First-principles data

crystal & space group & system & method & minimum S–S nearest-neighbor distance [Å] & minimum interatomic distance r_min for S-Cu pairs [Å] & minimum Cu–Cu nearest-neighbor distance [Å] \\
\hline
Cu & Fm-3m & randomly placed S atoms on Cu sites, 12.0 per 100 lattice sites & DFT-PBEsol & 2.93 & 2.21 & 2.38 \\